First-principles data

[r2SCAN meta-GGA] CaLaNi10 [#191]: density = 7.74 g/cm³, ΔE vs. competing phases = -3 meV/atom, E_coh = 4.54 eV/atom, D(E_F) = 0.76 per eV per atom
[r2SCAN meta-GGA] ScRu3Ge [P21/m]: density = 9.18 g/cm³, ΔE vs. competing phases = 123 meV/atom, E_coh = 5.75 eV/atom, D(E_F) = 0.82 per eV per atom
[r2SCAN meta-GGA] Ga5NiSiSr2 [#63]: density = 5.56 g/cm³, ΔE vs. competing phases = 106 meV/atom, E_coh = 3.45 eV/atom, D(E_F) = 0.37 per eV per atom
[r2SCAN+rVV10] TiWS4 [P21/m]: density = 5.31 g/cm³, ΔE vs. competing phases = 115 meV/atom, E_coh = 5.37 eV/atom, D(E_F) = 0.30 per eV per atom
[r2SCAN+U] Li3Mn8O16 [#6]: density = 4.27 g/cm³, ΔE vs. competing phases = 31 meV/atom
[r2SCAN meta-GGA] Zr3O [P63/mmc]: density = 6.65 g/cm³, ΔE vs. competing phases = 163 meV/atom, E_coh = 6.34 eV/atom, D(E_F) = 0.85 per eV per atom
[r2SCAN meta-GGA] Ti2Pt3Ag [Pbcm]: density = 13.82 g/cm³, ΔE vs. competing phases = 52 meV/atom, E_coh = 5.68 eV/atom, D(E_F) = 0.49 per eV per atom
[r2SCAN+rVV10] PV [#109]: density = 5.20 g/cm³, E_coh = 5.15 eV/atom, D(E_F) = 0.126 per eV per atom [measured: PV (hexagonal, P63/mmc): density 4.7 g/cm³]
[r2SCAN+rVV10] CdGeHgP4Si [#82]: density = 5.18 g/cm³, ΔE vs. competing phases = 7 meV/atom, E_coh = 3.28 eV/atom
[r2SCAN meta-GGA] CuO3Zn2 [#44]: density = 6.62 g/cm³, ΔE vs. competing phases = 143 meV/atom, E_coh = 3.76 eV/atom
[r2SCAN meta-GGA] MgO2V [#14]: density = 4.70 g/cm³, ΔE vs. competing phases = 171 meV/atom, E_coh = 5.46 eV/atom
[r2SCAN meta-GGA] Cd2Cs3S6V [#15]: density = 3.58 g/cm³, E_coh = 3.35 eV/atom